Computed values

a free-standing (100) film of 6 cation layers cut from polar orthorhombic (Pca21) HfO2, polar axis c, with 4 H2O taken up on each face per 25 Å² cell by one-shot HSE06 on r²SCAN+rVV10 orbitals and geometries (remark: this method missed its lab check; some molecules are loosely bound and turn easily; sensitive to the arrangement of H; the k-mesh can miss a band edge) -> ionisation potential from the bulk valence band maximum averaged over the two faces 6.39 eV